{"compound": "Y2NiAs", "space_group": "Amm2", "method": "r2SCAN", "states at the Fermi level per eV per atom of its element (Y 4d)": 0.67, "states at the Fermi level per eV per atom of its element (Ni 3d)": 0.33, "states at the Fermi level per eV per atom of its element (As 4s)": 0.007, "states at the Fermi level per eV per atom of its element (As 4p)": 0.080}